DFT results

a-InGaZnO4 (cooling rate 3 K/ps), O atom (neighbours Ga at 1.81 Å (which has 4 O), Zn at 1.97 Å (4 O), Zn at 2.04 Å (5 O)), defect-free quenched configuration #6, spectral broadening 1 eV, measured ZnO peak used as the energy calibration standard by r²SCAN with half a core hole (remark: such values missed their lab check; a learned potential made the glass) => X-ray absorption onset E_onset at the O K edge (0.25 Mb criterion) 531.84 eV, O K-edge XAS centroid (528–548 eV) 538.75 eV, energy position of peak 1 of 3 in the O K-edge X-ray absorption near-edge structure 534.3 eV, energy of the 2nd of 3 maxima in the oxygen K-edge X-ray absorption spectrum 537.7 eV, energy of the 3rd of 3 peaks in the O K-edge XAS spectrum 541.8 eV